Computed values

compound  symmetry  system  method  remark  result
tantalum oxide TaO2  Pbca, #61  (010) face, O-terminated, with Ta beneath  r2SCAN  -  tensile surface stress averaged over directions -2.2 N/m
PtxNi1−xTe2 (x = 0.75)  P-3m1, #164  random alloy  r²SCAN+rVV10  -  mixing energy 5.4 meV/atom; interaction parameter 0.086 eV per shared site; density 9.41 g/cm³; volume above Vegard's law 0.4 %
hexagonal La2O3  -  hydrogen interstitial defect (H_i)  r²SCAN with HSE06 band edges  further charges may be stable  transition level above valence band (+1/-1) 3.21 eV; transition level below conduction band (+1/-1) 2.08 eV
ordered Hg0.25Cd0.75Se  Pmn2_1, #31  selenium on the mercury site (Se_Hg)  r²SCAN+rVV10 with HSE06 band edges  -  unpaired electrons (charge +2) 0.00; unpaired electrons (charge +1) 1; unpaired electrons (charge 0) 0.00
indium molybdenum oxide In6MoO12  R-3, #148  neutral indium vacancy (V_In), indium-rich environment  r2SCAN  -  unrelaxed formation energy 10.43 eV; change of net moment 1 μB
hexagonal Mn3Ge  -  dilute Y solute  r2SCAN  it replaces Mn; with a chemical potential of -0.05 eV for the replaced atom  heat of solution from its element 0.95 eV
BaZn3ScGaO7  P63mc  (11-20) surface, ending in half a plane of Zn2O4 over BaZnScGaO3, from the bulk band edges  HSE06  -  ionization energy 7.0 eV
Hf3SiO8  I-42m, #121  oxygen vacancy (V_O), 8i Wyckoff site with reduced coordinates (0.2, 0.2, 0.42)  r²SCAN with HSE06 band edges  -  unpaired electrons (charge +2) 0.00; unpaired electrons (charge 0) 0.00; unpaired electrons (charge -1) 1; unpaired electrons (charge -2) 0.00